Computed values

the intermediate minimum along the reaction coordinate for Al–O scission by H3PO4 in the water-solvated Al2O3 model cluster AlCl2(H2O)-OAl(OH)2(H2O) (3 further explicit waters, etchant at 1 mol/L, a path on which the metal first binds the new group; at this point: with the bond whole and a new group other than water on the metal) was studied in ωB97M-V/SMD//B3LYP-D4, where its Al-O Wiberg bond order (bond to the leaving group) equals 0.37, its intrinsic atomic orbital charge on the central Al equals 1.20 e and its intrinsic atomic orbital charge on the leaving O equals -0.88 e.
Within ωB97M-V/SMD//B3LYP-D4, the intermediate minimum along the reaction coordinate for Al–O scission by HCl in the water-solvated Al2O3 model cluster AlCl2(H2O)-OAl(OH)2(H2O) (3 further explicit waters, etchant at 1 mol/L, its parts already together, a path on which the metal first binds the new group; at this point: with the bond whole and a new group other than water on the metal) is found to have a Al-O Wiberg bond order (bond to the leaving group) of 0.37, an intrinsic atomic orbital charge on the central Al of 1.09 e and an intrinsic atomic orbital charge on the leaving O of -0.89 e.